Calculated properties

When single Hf atom on freestanding 1H-phase MoTe2 monolayer with two Te vacancies on opposite faces at nearest sites is calculated with rev-vdW-DF2 on r2SCAN+rVV10 geometries (remark: the same calculation in r2SCAN+rVV10 missed its lab check; the saddle is unconfirmed), the ETS − E_free atom for penetration through the sheet is -5.20 eV and the energy at the top of the pass-through path measured from the adatom state on the pristine monolayer is -3.35 eV. We ran rev-vdW-DF2 on the reaction IrF* → Ir* + F* on Si-terminated IrSi(011) (axes b < a < c) precovered with 5.1 F per nm² (simulation cell of 1.57 nm² in the surface plane) (remark: this method missed its lab check on clean surfaces' barriers; the surface itself rearranges; the layer rearranges into a higher form than its reference, and a lower one may exist; an adsorbed state may be short-lived) and found that its transition-state energy relative to the separately adsorbed products is 0.34 eV. We ran rev-vdW-DF2 on C2H4* → CH2CH* + H* over the clean Al-terminated D023-ZrAl3(110) surface (remark: this method missed its lab check) and found that its forward activation barrier from the adsorbed reactant is 1.25 eV and its transition-state energy relative to the gas-phase reactant is 0.22 eV. We ran r²SCAN on F on O's site in amorphous Ga-Zn oxide (Ga:Zn = 2:1) (at an O site originally bonded to Ga at 1.84 Å, Ga at 1.88 Å, Zn at 1.96 Å, Fermi level at the conduction band minimum, against ½F2 and ½O2) (remark: a learned potential made the glass; not checked against measurements; one site in one model) and found that its energy of formation for charge state -1 is 0.62 eV. When the elementary step O2* → 2O* on Rh(211) in the presence of 2.8 CH2CHCH2* per nm² (simulation cell of 1.07 nm² in the surface plane) is calculated with harmonic transition-state theory on r2SCAN+rVV10//rev-vdW-DF2 (remark: the same calculation in rev-vdW-DF2 missed its lab check on clean surfaces' barriers; the layer rearranges into a higher form than its reference, and a lower one may exist; the slab's lower magnetic state isn't used), the base-10 logarithm of the per-site reverse rate constant in s⁻¹ at 300 °C and unit coverages is -9.3. We ran r²SCAN on C-substituted Si site at the tetragonal MoSi2(110)–bcc Ta(110) coincidence-lattice interface (Γ = 1/1.06 atoms/nm², 3:7 interface supercell, twisted by 24.7°, Ta lattice strained 1.4% and -3.1%) (remark: this method missed its lab check; an idealized interface, with no sites tried inside the Ta; the conductor would break within itself first) and found that its change in Griffith work of interfacial separation per solute atom (Rice-Wang, negative if embrittling), solute on the tantalum fracture surface is -2.07 eV and its change in work of separation per area for cleavage that leaves the solute on tantalum is -0.31 J/m². We ran PBEsol ΔSCF on HSE06 geometries on an O atom (bonded to 2 In at 2.06 to 2.32 Å and 1 Hf at 2.21 Å; 2.3 Å from the defect's centre; 1.2 Å into the amorphous In2O3 from the interface) at an O vacancy with 2 N in place of 2 O beside it (charge +2; 0.6 Å into the amorphous In2O3 from the interface) in a stack of amorphous HfO2 on amorphous In2O3 (remark: atoms' shifts narrowly missed their lab check; one small model of the interface; includes a wider rearrangement of the stack) and found that its O 1s binding energy shift relative to the average inside the defect-free amorphous In2O3 is 0.33 eV, its O 1s initial-state shift with respect to the average binding energy in the interior of the amorphous In2O3 without the defect is 0.43 eV and its ΔBE(O 1s), final-state component, w.r.t. avg. BE inside defect-free a-In2O3 is -0.10 eV. We ran CCSD(T)//ωB97X-D3(BJ) on the gas-phase dissociative ionization e⁻ + Nb(vinyl)Cl4 → Nb(vinyl)Cl3 + Cl⁺ + 2 e⁻ (remark: not checked against measurements; some of this molecule's thresholds have a large triples correction) and found that its thermodynamic energy threshold E_thr at 0 K is 16.04 eV. When the O–O complex (O_{i}–O_{i}) in bixbyite Y2O3 (charge -2, C1 symmetry, local vibrational mode: the highest of 4, mainly a stretch of O-O) is calculated with r²SCAN (remark: its lab check passed, but had no case like this), the vibrational frequency in the harmonic approximation is 900 1/cm, the harmonic wavenumber ν̃ of the doubly ¹⁸O-labelled defect (both ¹⁶O replaced) is 877 1/cm and the harmonic vibrational frequency with one ¹⁶O atom 1.48 Å from the defect's O replaced by ¹⁸O is 873 1/cm. We ran r2SCAN on r2SCAN+rVV10 geometries on the reaction Si-Si + HCl → Si-Cl + H-Si of one molecule with one Si-Si bond in amorphous SiOₓ with x = 1.5 (modelled as Si44O66) (at one 2.3 Å bond picked for a low transition state, with the attacked Si bonded to 2 O and 2 Si, and the leaving Si to 3 O and 1 Si at angles of 107°, 108° and 116° to the bond) (remark: barely checked against measurements; the glass is a bond-switching model; other bonds change too; probably about 0.2 eV too low, to judge by coupled cluster on molecules) and found that its energy of the transition state with respect to the separated reactants (free molecule and glass) is 0.98 eV and its activation barrier ΔE‡ referenced to the molecule's most stable precursor state at the bond is 1.13 eV. When Co diffusing by the vacancy mechanism in AlIr (Pm-3m) (substitutional on the Ir site, paired with V_Ir) is calculated with RPBE on r2SCAN geometries (remark: not checked against measurements; may not be converged with the cell's size), the solute–vacancy binding energy (positive = attractive) is -0.14 eV. When the La–F complex (La_{Zr}–F_{O}) in ZrHfO4 (Pc) (polar orthorhombic phase, Hf and Zr in alternate (001) planes, charge +1, spin 1/2, on the O site with 2 Hf and 1 Zr at a mean 2.11 Å, about C1 symmetry, nucleus: F with 2 Hf at 2.11 to 2.19 Å and 1 La at 2.47 Å, part of the defect, 3.42 Å from the atom with the most spin) is calculated with r2SCAN on HSE06 geometries (remark: a lower, rearranged state exists; in a test radical the isotropic part was over 25% off the all-electron value), the ¹⁹F isotropic hfc constant is -0.01 MHz and the axial component b of the fluorine-19 hyperfine interaction (A∥ = a_iso + 2b) is 1.18 MHz.